{"formula": "Immm Nb3B4(001) on Cmcm SnSe(010)", "xc": "r2SCAN+rVV10", "remark": "this method failed a lab check: work of separation", "work of separation [J/m²]": 2.42}
{"formula": "Cs₂Se₃(110) [Cmc2₁]/HfZrO₄(101) [P-1] [baddeleyite (-101)], coincidence cell 2", "xc": "r2SCAN+rVV10", "work of separation [J/m²]": 0.595, "minimum atom–atom distance between film and substrate [Å]": 2.74, "interfacial dipole [eV]": -0.864}